Computed values

When In₂TeY₂ (R-3m, rhombohedral) is calculated with DFT-r2SCAN, the formation energy is -0.67 eV/atom.
When AlInMgS₄ (P4₁22, tetragonal) is calculated with r²SCAN+rVV10, the formation energy is -1.20 eV/atom.
When Cd₉La₁₁Ru₄ (Cmmm, orthorhombic) is calculated with DFT-r2SCAN, the formation energy is -0.36 eV/atom.
We ran DFT-r2SCAN on Al₄O₈Si (P-1, triclinic) and found that its formation energy is -3.20 eV/atom.
We ran DFT-HSE06 on Br₆LaNaSr (P3, trigonal) and found that its formation energy is -2.14 eV/atom.
We ran DFT-r2SCAN on HfRh3Ge2 (P63/mmc) and found that its formation energy is -0.79 eV/atom.
When Sb₂SrZn₂ (P-3m1, trigonal) is calculated with DFT-PBEsol, the formation energy is -0.47 eV/atom.
When PtSnSe (P213) is calculated with r²SCAN+rVV10, the formation energy is -0.65 eV/atom.
When GeO₈Ti₃ (C222, orthorhombic) is calculated with DFT-HSE06, the formation energy is -2.81 eV/atom.
We ran DFT-r2SCAN on BCaNPd (P4/nmm, tetragonal) and found that its formation energy is -1.03 eV/atom.
When ordered Mg₀.₈Hg₀.₂S (R3m, rhombohedral) is calculated with DFT-r2SCAN, the formation energy is -1.35 eV/atom.
We ran DFT-r2SCAN on BCe₂Pt₈ (Amm2, orthorhombic) and found that its formation energy is -0.88 eV/atom.
We ran r²SCAN+U on o-ytterbium manganite and found that its formation energy is -2.82 eV/atom.
We ran DFT-r2SCAN on TbVO₄ (terbium vanadate) (I4₁/amd, tetragonal) and found that its formation energy is -3.31 eV/atom.
We ran DFT-r2SCAN on H₆Li₄Os (R-3c, rhombohedral) and found that its formation energy is -0.48 eV/atom.
When ilmenite-type cadmium metagermanate is calculated with DFT-HSE06, the formation energy is -1.48 eV/atom.